First-principles data

gas-phase reaction MoF5 + HCOOH → Mo(HCOO)F4 + HF by ωB97X-D3(BJ) → reacting Mo-F bond length in reactant 1 1.81 Å, Mo–F Mayer bond order in the first reactant (reacting bond) 0.96, Hirshfeld charge of Mo in the first reactant 1.08 e, length of the reacting H–O bond in the second reactant 0.97 Å, H–O Mayer bond order in the second reactant (reacting bond) 0.95